First-principles data

Co [P63/mmc, hexagonal], [1-210]-oriented step edge, as found on vicinal surfaces inclined toward (10-10), on the (10-11) face, unreconstructed, terrace ending in a close pair of planes, one layer high, from the vicinal (30-32) surface with terraces 12.5 Å wide, second lowest-energy edge termination in PBEsol, whose least coordinated atom is Co with 6 neighbours / PBEsol (remark: such dipoles came out smaller than the few measured ones) / step-edge dipole p_step per unit cell along the step (positive if the work function drops) 0.221 D